First-principles data

- CsUO2(SeO3)Cl [P21/c], (001) surface, ending in O over Cs, from the bulk band edges: HSE06 ionization potential (IP) 7.4 eV
- rhombohedral GeVTe3 [R-3]: HSE06 calculated band gap of the monolayer 1.16 eV
- orthorhombic FeS2, As_S center, in the growth that favours it most: r2SCAN with HSE06 band edges (remark: further charges may be stable) midgap formation energy 0.49 eV
- monoclinic SnYF7 [P2_1/c], V_F center, site 4e at 0.48 0.23 0.36: r2SCAN with HSE06 band edges no-phonon line energy for hole trapping by the defect in charge state 0 5.07 eV, relaxation energy for hole capture in charge state 0 2.59 eV, mean phonon energy Eph for capture of a hole by the 0 charge state 46 meV, classical hole capture barrier from the configuration coordinate diagram (initial charge 0) 0.60 eV, free-to-bound emission peak (radiative hole capture, initial q = 0) 2.48 eV, 300 K emission peak width (FWHM) for capture of a VBM hole by the 0 charge state 0.96 eV
- CdGeN2 [Pna21], C on N's site, site 4a at 0.11 0.16 0.42, in equilibrium with the phases into which the crystal would decompose: r2SCAN with HSE06 band edges midgap formation energy 3.06 eV
- α-quartz SiO2 [P3_221], Pt_Si center: HSE06 no-phonon line energy for electron trapping by the defect in charge state 0 4.38 eV, relaxation energy for electron capture in charge state 0 1.13 eV, avg. phonon energy (e⁻ capture at q = 0) 90 meV, lower limit on the Huang–Rhys factor for electron capture by a center of charge 0 12.5, classical activation energy for non-radiative electron capture by a centre of charge 0 2.35 eV, vertical emission energy for radiative electron capture by the 0 state 3.26 eV
- triclinic InMnF3 [P-1], (1 0 0) slab, terminated by In over F: r2SCAN+U+rVV10 calculated electronic band gap of the surface 1.54 eV
- Mg2Ge0.971C0.029 [Fm-3m], randomly substituted solid solution: r²SCAN average Mg–Ge nearest-neighbor distance 2.75 angstrom, average Mg–C nearest-neighbor distance 2.56 angstrom
- orthorhombic Zn2La2O5 [Pnma], O_i center: r2SCAN with HSE06 band edges (remark: further charges may be stable) acceptor ionization energy (1-/0) 0.19 eV, trap depth Ec − Et (1-/0) 3.20 eV, trap level Et − Ev (2-/1-) 0.21 eV, trap depth Ec − Et (2-/1-) 3.18 eV
- defect chalcopyrite Al2CdTe4 [I-4], Te_i center, in the growth that favours it most: r2SCAN+rVV10 with HSE06 band edges (remark: further charges may be stable) midgap formation energy 2.08 eV
- Cu0.375Ag0.625AlS2 [I-42d], random alloy: HSE06 calculated Eg 3.0 eV
- β-SiC, (C_Si + B_Si) complex: HSE06 total magnetisation (charge state +1) 0 μ_B, total magnetisation (charge state 0) 1 μ_B, total magnetisation (charge state -1) 0 μ_B
- monoclinic GaCdCuS3 [Cm], N_S center, site 2a at 0.15 0 0.87, in the growth that favours it most: r2SCAN with HSE06 band edges (remark: further charges may be stable) formation energy at the VBM for charge state 0 2.35 eV, formation energy at the VBM for charge state -1 2.52 eV
- monoclinic Sc3YO6 [P2_1/m], Sc_i center: r2SCAN with HSE06 band edges (remark: further charges may be stable) no-phonon line energy for hole trapping by the defect in charge state +2 3.31 eV, relaxation energy for hole capture in charge state +2 0.73 eV, mean phonon energy Eph for capture of a hole by the +2 charge state 72 meV, lower limit of the Huang-Rhys parameter for hole capture at q = +2 10.2, classical hole capture barrier from the configuration coordinate diagram (initial charge +2) 2.27 eV, free-to-bound emission peak (radiative hole capture, initial q = +2) 2.58 eV
- orthorhombic InRu2Y2 [Immm], (0 0 1) slab, terminated by Y over Ru2In: r²SCAN E_surf 1.4 J/m²
- monoclinic Mg3Te2Se [Cc], H_i center: DD-RSH-CAM trap level Et − Ev (1-/1+) 1.87 eV, trap depth Ec − Et (1-/1+) 2.06 eV
- ferroelectric orthorhombic ZrO2, P_O center, site 4a at 0.13 0.43 0.36: DD-RSH-CAM (remark: further charges may be stable) trap level Et − Ev (1+/3+) 3.61 eV, trap depth Ec − Et (1+/3+) 2.83 eV, trap level Et − Ev (1-/1+) 3.93 eV, trap depth Ec − Et (1-/1+) 2.51 eV
- paralstonite BaCaC2O6, Ca_Ba center, in the growth that favours it most: r2SCAN with HSE06 band edges (remark: further charges may be stable) midgap formation energy 0.33 eV
- Ag2SO3 [P21/c], Cd on Ag's site, site 4e at 0.37 0.11 0.56: r2SCAN with HSE06 band edges trap level Et − Ev (0/1+) 2.31 eV, donor ionization energy (0/1+) 1.20 eV, acceptor ionization energy (1-/0) 2.36 eV, trap depth Ec − Et (1-/0) 1.15 eV
- monoclinic Sn7Cu2Ca6 [C2/m], (0 1 0) slab, terminated by Sn7Cu2Ca6 over Sn7Cu2Ca6: r²SCAN E_surf 0.8 J/m²
- monoclinic SnSbTe4 [C2/m]: r2SCAN+rVV10 E_exf 19.7 meV Å⁻², energy per atom required to isolate a layer from the bulk 102 meV atom⁻¹, rigid-layer exfoliation energy 27.8 meV Å⁻², N(EF) of the monolayer 0.40 per eV per atom, work function of the layer 5.20 eV
- rhombohedral Sr2SeCl2 [R-3m]: r2SCAN+rVV10 calculated lowest direct bandgap 4.25 eV
- TiSn9O20 [C2/m], N on O's site, site 4i at 0.06 0 0.25: r2SCAN with HSE06 band edges (remark: further charges may be stable) acceptor ionization energy (1-/0) 2.16 eV, trap depth Ec − Et (1-/0) 1.11 eV
- monoclinic In2Ba7Se6F8 [C2/m], (0 0 1) slab, terminated by half a plane of BaF2 over Ba: r²SCAN Δz of surface F (positive away from the slab center) 0.02 angstrom, Δz of surface Ba (positive away from the slab center) -0.62 angstrom
- trigonal Ti3O [P312], neutral V_Ti center, site 6l at 0.33 0.01 0.58, Ti-rich: r²SCAN energy of formation 2.9 eV
- triclinic Hf3CeO8 [P1], Al_Hf center, site 1a at 0.48 0.51 0.95: r2SCAN with HSE06 band edges (remark: further charges may be stable) emission linewidth at 300 K for electron capture by the 0 charge state 0.57 eV
- β-Ga2O3, F_O center, site 4i at 0.16 0 0.61: DD-RSH-CAM trap level Et − Ev (0/1+) 5.70 eV, donor ionization energy (0/1+) 0.03 eV
- CdGe0.5Si0.5As2 [I-42d], randomly substituted solid solution: r2SCAN+rVV10 average Ge–As nearest-neighbor distance 2.43 angstrom, average Si–As nearest-neighbor distance 2.36 angstrom
- monoclinic Ga2Na2GeO6 [C2/m], H_i center, in the growth that favours it most: r2SCAN with HSE06 band edges (remark: further charges may be stable) formation energy at the VBM for charge state +1 -2.07 eV, formation energy at the VBM for charge state -1 7.72 eV
- orthorhombic SnTe [Pnma], (1 0 0) slab, terminated by Sn over Te, from the bulk band edges: HSE06 ionization potential (IP) 4.4 eV
- trigonal Mg4Bi2O9 [P-3c1], small hole polaron: r²SCAN polaron self-trapping energy 0.44 eV, level position above the VBM 1.38 eV, structural distortion energy ΔE_dist 0.94 eV
- Y0.65Sc0.35VO4 [I4_1/a], randomly substituted solid solution: r²SCAN volume per atom 11 Å³ per atom